reaction Mo(PhMe)2(g) + 28 N2O(g) → Mo(s) + 14 CO2(g) + 8 H2(g) + 28 N2(g) by RPBE//rev-vdW-DF2 (remark: this method missed its lab check, putting depositions too far uphill) => electronic reaction energy ΔE_r -66.10 eV, reaction free energy at 200 °C with each gas at 1 bar -82.89 eV, reaction free energy at 300 °C with each gas at 1 bar -85.85 eV, reaction free energy at 400 °C with each gas at 1 bar -88.87 eV
dizirconium silicide (Zr2Si) in I4/mcm, r2SCAN-optimized geometry by HSE06 + Boltzmann transport with a constant relaxation time (remark: the same calculation in r2SCAN missed its lab check on Hall coefficients for a constant mean free path; a component's sign depends on the scattering that is assumed; so anisotropic that a polycrystal's value can lie far from the mean) => ordinary R_H at 295 K (H ∥ a, low-field limit, negative if electron-like) 1.24 ×10⁻¹⁰ m³/C, ordinary weak-field Hall coefficient at 295 K with the field along the c axis (negative for electron-like carriers) 21.4 ×10⁻¹⁰ m³/C, orientationally averaged weak-field ordinary Hall coefficient at 295 K 7.94 ×10⁻¹⁰ m³/C
gas-phase WCl5(OH) fragmentation yielding WCl5 and OH by B2GP-PLYP-D3(BJ)//ωB97X-D3(BJ) (remark: not checked against measurements) => bond dissociation energy at 0 K 3.02 eV
reactant complex of the gas-phase reaction HfCpCl3 + Si(OCH3)(OSiH3)3 → Hf(OSi(OSiH3)3)Cl3 + cyclo[CH(CH3)CHCHCHCH], singlet; second reactant: a molecular model of a methoxy group; surface modeled: silica by ωB97M-V//ωB97X-D3(BJ) (remark: not checked against measurements) => relative enthalpy ΔH at 298 K (isolated reactants taken as zero) -75.3 kJ mol⁻¹
reaction Rh(Me-amd)(CO)2* → Rh(Me-amd)(CO)* + CO* on Al/Rh-terminated RhAl(110), Me-amd: N,N'-dimethylacetamidinate by rev-vdW-DF2 => Rh–C distance in the transition state, breaking bond 2.89 Å, absolute value of the transition-state imaginary frequency, frozen slab 43 1/cm, net Bader charge of the adsorbate at the transition state -0.69 e, zero-point energy contribution to the forward activation barrier -0.05 eV
C54 TiSi2 in Fddd, Ag migration by the vacancy mechanism, path: the lowest for long-range travel along one line, on Ti's site, paired with a vacancy of Ti by DFT (PBEsol) (remark: a rival form or path lies close; not checked against measurements) => lowest principal component of the activation elastic dipole tensor, transition state minus the orientation average of the ground state (positive if the crystal expands) -1.1 eV, intermediate principal value of the saddle-point elastic dipole tensor relative to the orientation-averaged ground state (positive = expansive) 5.7 eV, maximum eigenvalue of the elastic dipole difference P_saddle − ⟨P_gs⟩, with ⟨ ⟩ the average over orientations (positive = expansive) 18.4 eV
amorphous Si3N4 surface with 4.3 NH2 nm⁻² and 4.3 NH nm⁻², reaction Ru(tmm)(CO)3 → Ru(tmm)(CO)2* + CO (Ru(tmm)(CO)3 = tricarbonyl(trimethylenemethane)ruthenium) at a full inhibitor layer of hexafluoroacetylacetone (enol) (bound by Hhfac + NH2* → C5HO2F6* + NH3; 1.7 per nm²), 1.16 nm² supercell, gas pressure 10 Pa by transition-state theory on r2SCAN+rVV10 (remark: not checked against measurements; an unconfirmed saddle; its edge-sharing tetrahedra may be unusually reactive; one patch of a glass that a learned potential made; the slab has a lower form; with estimated vibrations) => lg(r_net / s⁻¹) per site, competing pathways excluded, T = 150 °C -24.1, lg(r_net / s⁻¹) per site, competing pathways excluded, T = 250 °C -19.5, lg(r_net / s⁻¹) per site, competing pathways excluded, T = 350 °C -16.4
low-density amorphous structure of InGaZnO4 at 5.24 grams per cubic centimetre, O atom (bonded to 2 Ga and 1 Zn at 1.80 to 1.95 Å), quenched sample no. 3, free of defects by r2SCAN with semicore states (remark: such values missed their lab check; a learned potential made the glass) => ¹⁷O quadrupole coupling constant (C_Q) 5.11 MHz
elementary step CH3NH2* + * → CH3* + NH2* on tetragonal MoSi2(112) with Si termination by r2SCAN+rVV10//rev-vdW-DF2 (remark: the same calculation in rev-vdW-DF2 missed its lab check) => reaction barrier measured from the adsorbed reactant 1.82 eV, transition-state energy referenced to the vapour-phase reactant 0.42 eV
dissociative electron attachment to gas-phase GaCl(OH)2 yielding Ga(OH)2⁻ + Cl by PBE0-D3(BJ)//ωB97X-D3(BJ) (remark: not checked against measurements) => 0 K thermochemical threshold energy 2.27 eV
CH3NCH2 adspecies on the Si termination of TaSi2(10-12) by detailed balance with unit sticking on r2SCAN+rVV10//rev-vdW-DF2 (remark: the same calculation in rev-vdW-DF2 missed its lab check on binding energies) => base-10 logarithm of the desorption rate constant in s⁻¹ at 200 °C -3.1, base-10 logarithm of the desorption rate constant in s⁻¹ at 300 °C 0.6, base-10 logarithm of the desorption rate constant in s⁻¹ at 400 °C 3.2
amorphous In-Ga-Zn oxide (In:Ga:Zn = 2:1:2), In atom (bonded to 6 O at 2.08 to 2.34 Å), defect-free, quenched sample 2 by DFT (r2SCAN) (remark: such values missed their lab check, which had only other elements; a learned potential made the glass) => nuclear quadrupole interaction constant C_Q(¹¹⁵In) 202 MHz, quadrupolar asymmetry 0.30
[Mn(H2O)6]²⁺ + C4H4O6²⁻ = [Mn(C4H4O6)(H2O)3] + 3 H2O (aqueous), ligand, in any protonation state: L-tartrate by PBE0-D3(BJ)/SMD//B3LYP-D4 with no outer waters (remark: the same calculation in ωB97M-V/SMD missed its lab check; the method's mean absolute error on like measurements is 8.8 log units) => log stability constant (log₁₀ K) at 25 °C 9.9
MgO in Fm-3m, V on Mg's site, neutral, 3 unpaired electrons by PBEsol (partly with r2SCAN force constants) + T-matrix and Boltzmann transport (remark: the same calculation in r2SCAN missed its lab check; leaves out scattering by the defect's spin or reorientation) => critical defect concentration for a 10% drop in κ_L at 300 K 9.8e+19 per cm³
monoclinic HfO2 in P21/c, interstitial F, in the lowest form on its migration path by DFT (PBEsol) (remark: not checked against measurements) => lowest eigenvalue of the elastic dipole tensor in charge state -1, with the Fermi level at the VBM (positive for lattice expansion) 1.3 eV, median eigenvalue of P_ij for q = -1 and E_F = E_v (positive = lattice expansion) 5.7 eV, highest principal component of the elastic dipole tensor, P_max (charge state -1, Fermi level at the valence band maximum, positive for expansion of the host) 8.2 eV
amorphous InGaZnO_x (In/Ga/Zn molar ratio 2/1/1), O atom (bonded to 1 In, 1 Ga and 1 Zn; 3.99 Å from the defect) at interstitial H (charge +1; as a hydroxyl; nearest metals In at 2.6 Å, Ga at 2.6 Å, In at 2.6 Å, Ga at 2.6 Å and In at 2.9 Å) by DFT (r2SCAN) (remark: not checked against measurements; a learned potential made the glass; includes a lasting rearrangement of the glass; without the cell's charged background, about 0.2 eV higher per unit of positive charge; with the core hole its sign may differ) => O 1s XPS binding energy shift (initial-state approximation) referenced to the mean of all O sites in the defect-free film -0.92 eV, ΔE_B(O 1s, initial state) with respect to the same site in the defect-free cell -0.08 eV
W(001)/Hf0.5Zr0.5O2 (orthorhombic)/W(001) + 6.0 O/nm², model's only O atom bonded to two W and one Zr in the orthorhombic Hf0.5Zr0.5O2 in a stack by PBEsol on r2SCAN geometries (remark: atoms' shifts narrowly missed their lab check; one small model of the interface; the stack has a lower, rebuilt form; the shift's zero is unsure by a few tenths of an eV) => initial-state O 1s binding-energy shift (relative to the mean line 3 to 5.5 Å from the metal in the orthorhombic Hf0.5Zr0.5O2) 0.45 eV
amorphous InGaZnO_x (In/Ga/Zn molar ratio 2/2/1), O atom (neighbours Ga at 1.84 Å (which has 4 O), Ga at 1.86 Å (4 O), In at 2.27 Å (5 O)), quenched sample no. 6, free of defects by r2SCAN ΔSCF (remark: not checked against measurements; a learned potential made the glass) => O 1s XPS binding energy shift vs. the mean over O atoms in the defect-free film 0.22 eV
titanium monosilicide (TiSi) in Pnma, isolated [100] nanowire with a diameter of 0.59 nm, made, modeled as a periodic Ti6Si6 cell of 12 atoms by RPBE on rescaled r2SCAN geometries (remark: this method missed its lab check on elements' work functions; partly reconstructed from the ideal cut; counted from a Fermi level inside its gap) => Φ 3.61 eV
the gas-phase dissociative electron attachment e⁻ + IrCp(CO)(N2) → Ir(CO)(N2) + Cp⁻ by PBE0-D3(BJ)//ωB97X-D3(BJ) (remark: not checked against measurements) => 0 K thermochemical threshold energy 1.76 eV
amorphous ternary oxide containing gallium and zinc in a mole ratio of 2 to 1, Ga atom (neighbours O at 1.86, 1.87, 1.91 and 2.11 Å; nearest metal Ga at 2.65 Å; 4.86 Å from the defect) at an O vacancy holding one H (charge 0; as H on metal; the missing O was bonded to 2 Ga and 2 Zn; nearest metals Zn at 1.7 Å, Ga at 2.1 Å, Zn at 2.4 Å, Ga at 2.5 Å and Ga at 3.5 Å) by DFT (r2SCAN) (remark: a learned potential made the glass; this form is never the stable one in HSE06) => s-orbital spin population in the atom's PAW sphere 0.043 electrons, spin-up minus spin-down p occupancy of the atom's PAW sphere 0.030 electrons, l = 2 spin population in the atom's PAW augmentation sphere 0.014 electrons
PdOBr⁺ → PdO⁺ + Br (gas phase) by ωB97M-V//ωB97X-D3(BJ) (remark: not checked against measurements; a ground state's spin is unsure; spin-contaminated) => 0 K dissociation energy 1.29 eV
clean ruthenium (0001) surface, reaction AlMe3 → C3H8Al* + H* (by C-H scission; AlMe3 = trimethylaluminium) at a full inhibitor layer of (dimethylamino)trimethylsilane (bound by SiMe3(NMe2) → SiC5H14N* + ½ H2; 1.9 per nm²), 1.57 nm² supercell, gas pressure 10 Pa by transition-state theory on optB88-vdW//r2SCAN+rVV10 (remark: not checked against measurements; from a constrained structure, not a true saddle; the inhibitors move aside, over an unknown barrier; the top may be a constrained point on the way into the layer; with estimated vibrations) => log10[k(250 °C)/s⁻¹] for the adsorbed precursor state reacting 7.9
a-HfAl2O5, reaction Al-O + NH3 → Al-NH2 + H-O of one molecule with one Al-O bond, single typical site: bond length 1.82 Å, Al under attack with 5 O neighbors, departing O with 3 Al neighbors and angles to the bond of 98° and 132° by r2SCAN+rVV10 (remark: barely checked against measurements; a learned potential made the glass; other bonds change too; probably about 0.2 eV too low, to judge by coupled cluster on molecules; the search is unsure in glasses with a metal; includes the molecule's move from another atom, where it may react more easily; the attacked bond doesn't fully break) => ΔE‡ relative to the molecule's lowest minimum beside the bond 1.55 eV
the gas-phase reaction MoOCl4 + Si(OH)2(OSiH3)2 → MoO(OSi(OH)(OSiH3)2)Cl3 + HCl, second reactant: a molecular model of a geminal silanol; surface modeled: silica by transition-state theory with Eckart tunneling on PBE0-D3(BJ)//ωB97X-D3(BJ) (remark: not checked against measurements) => log10(k_∞/cm³ molecule⁻¹ s⁻¹) at 100 °C -17.4, log10(k_∞/cm³ molecule⁻¹ s⁻¹) at 200 °C -17.3, log10(k_∞/cm³ molecule⁻¹ s⁻¹) at 300 °C -17.1, log10(k_∞/cm³ molecule⁻¹ s⁻¹) at 400 °C -17.0
gas-phase formation of a rearranged SiH3O⁺ ion via e⁻ + SiH2(OSiH3) → SiH2 + SiH3O⁺ + 2e⁻ by r2SCAN-D4//ωB97X-D3(BJ) (remark: not checked against measurements) => 0 K thermochemical threshold energy 11.00 eV
polar orthorhombic (Pca21) Hf0.5Zr0.5O2 with Ti on 6.25% of the cation sites, stress-free, single Hf15Zr15Ti2O64 special quasirandom structure, collective polarization reversal through the nonpolar tetragonal intermediate by DFT (LDA) (remark: not checked against measurements) => ferroelectric switching barrier 54.3 meV per formula unit, energy difference between the reversed and initial states at fixed dopant positions 2.2 meV per formula unit, P_s along c (ΔP/2) 57.2 μC/cm²
clean (010)-oriented NiSi surface (Pnma convention, b shorter than a and c), In atom (bonded to 2 C, and to 2 Ni of the surface) of intact adsorbed InMe3, at a coverage of 0.89/nm² by RPBE ΔSCF on r2SCAN+rVV10 geometries (remark: not checked against measurements; the thin slab distorts; the surface is metastable, as it has a lower form; partly dissociated, with a bond stretched by over 18%; at best metastable, as a reacted form is lower) => core-level In 3d5/2 binding-energy shift (relative to In bonded to 3 C in gaseous InMe3, after adding the adsorbate-free surface's work function) -2.04 eV
gadolinium–silicon co-doped tetragonal HfO2 (P42/nmc), on 6.25% and 3.12% of cation sites respectively, with 1.56% of O sites vacant as compensation, unstressed, disorder represented by a single Hf29Gd2SiO63 quasirandom cell by HSE06 on r2SCAN+rVV10 geometries (remark: not checked against measurements; the tetragonal cell is distorted, and is tetragonal only on average; 4f levels left out) => highest occupied state relative to that of the ferroelectric Pca2_1 phase (anion alignment) -0.08 eV, E_CBM − E_CBM(polar Pca21 phase), aligned at the anions 0.31 eV
amorphous In2O3, In atom (bonded to 6 O; 3.94 Å from the defect) at an O vacancy holding one H (charge -1; as H on metal; the missing O was bonded to 3 In; nearest metals In at 2.1 Å, In at 2.4 Å, In at 2.5 Å, In at 3.2 Å and In at 3.6 Å) by LAK on r2SCAN geometries (remark: such values missed their lab check, which had only other elements; a learned potential made the glass; it may ionize in a larger cell; metals trap two of the electrons, and in HSE06 such forms are almost never as stable as charge +1; includes a lasting rearrangement of the glass; the sign means little, as η is near 1) => nuclear quadrupole interaction constant C_Q(¹¹⁵In) -160 MHz
aqueous equilibrium [HfCl(H2O)7]³⁺ + Cl⁻ ⇌ [HfCl2(H2O)5]²⁺ + 2 H2O by ωB97M-V/SMD//B3LYP-D4 with no outer waters (remark: this method missed its lab check; the method's mean absolute error on like measurements is 8.1 log units) => log stability constant (log₁₀ K) at 25 °C 8.0, standard Gibbs free energy of reaction at 25 °C -45.8 kJ mol⁻¹
amorphous In-Ga-Zn oxide (In:Ga:Zn = 1:3:2), In atom (bonded to 6 O at 2.06 to 2.43 Å), defect-free, quenched sample 4 by r2SCAN with semicore states (remark: such values missed their lab check, which had only other elements; a learned potential made the glass) => nuclear quadrupole interaction constant C_Q(¹¹⁵In) -297 MHz